Simulation summary

Calculations on alpha-AlLiO2 (uniaxial strain ∥ [0001]: -1%) with DFT (PBEsol) yield a computed direct band gap of 6.371 eV.

With HSE06@PBE, we obtain for β-Si3N4 ((0001) plane strained biaxially by -2.4%) a computed direct band gap of 5.673 eV. Experiment gives unstrained Si3N4 (c (cubic), Fd-3m) a band gap of 4.8 eV.

With DFT (r2SCAN), we obtain for MoWO6 in Pm ((001) plane strained biaxially by -1.5%) a computed direct band gap of 2.455 eV.

Calculations on MgCdS2 in R-3m with GW (G₀W₀@PBE) yield a computed direct band gap of 2.606 eV.